Simulation summary

At the LAK on r²SCAN geometries level, an O atom (bonded to 1 Ga and 2 Zn; to 1 Ga and 3 Zn without the defect; 2.96 Å from the defect) at an O vacancy (charge +2; the missing O was bonded to 2 In, 1 Ga and 1 Zn; nearest metals Zn at 2.5 Å, In at 2.5 Å, Ga at 2.7 Å, In at 2.8 Å and Zn at 3.1 Å) in non-crystalline InGaZnO4 (remark: such values missed their lab check; a learned potential made the glass) shows a ¹⁷O C_Q of 3.98 MHz.